Calculated properties

* Ge(110), with one H on each top Ge atom, etch step (*Ge)(*GeH)GeBr2 → the surface without it + GeBr2(g) (GeBr2 leaving; once the site has reacted with 1 HBr), 1.36 nm² cell: transition-state theory on HSE06-D3(BJ)//r2SCAN+rVV10 (remark: r2SCAN+rVV10 missed its lab check on barriers) log10 of the first-order rate constant (s⁻¹) for crossing the reaction barrier at 25 °C -4.9, log10 of the first-order rate constant (s⁻¹) for crossing the reaction barrier at 250 °C 3.3, log10 of the first-order rate constant (s⁻¹) for crossing the reaction barrier at 600 °C 7.7
* amorphous HfO2 with 6.7 OH per nm², reaction O-AlMeCl* + H2O → O-AlCl(OH)* + CH4 (co-reactant's ligand exchange; following O-H* + AlMe2Cl → O-AlMeCl* + CH4; the grafted Al is bonded to one O and one OH of the surface), 1.19 nm² cell: transition-state theory on r2SCAN+rVV10 (remark: this method missed its lab check on barriers; one patch of a glass that a learned potential made; the barrier may be largely the molecule's release from another site) log10(kf/s⁻¹) at 300 °C starting from the adsorbed pre-reaction complex 4.6, log10(kf/s⁻¹) at 400 °C starting from the adsorbed pre-reaction complex 5.7
* otherwise clean Si(001)-2×1, reaction SbH2* → SbH* + H* (decomposition of an adsorbed fragment; the group's H moves to a surface Si atom that is three or more bonds from its site, and its Sb atom bonds to a surface Si atom that is bonded to its site) at the two atoms of one dimer (Si-SbH2 and Si-H), 2.36 nm² cell: transition-state theory on r2SCAN+rVV10 (remark: this method missed its lab check on barriers; a bare dimer is flat rather than buckled in some state; a spin crossing wasn't calculated; its electronic state is in doubt; the forward barrier counts from a state in which a bond has already changed) log10 of the rate constant in s⁻¹ from an intermediate at 400 °C 7.4, log10 of the rate constant in s⁻¹ from an intermediate at 600 °C 8.6, log10 of the rate constant in s⁻¹ from an intermediate at 800 °C 9.3, log10 of the rate constant in s⁻¹ from an intermediate at 1000 °C 9.8
* α-Al₂O₃(0001) hydroxylated to 5.1 terminal OH/nm² and 5.1 bridging OH/nm², reaction O-H* + InMe3 → O-InMe2* + CH4 (first ligand exchange), 1.37 nm² cell: transition-state theory on rev-vdW-DF2//r2SCAN+rVV10 (remark: r2SCAN+rVV10 missed its lab check on barriers) log10(kf/s⁻¹) at 300 °C starting from the adsorbed pre-reaction complex 9.3, log10(kf/s⁻¹) at 400 °C starting from the adsorbed pre-reaction complex 9.8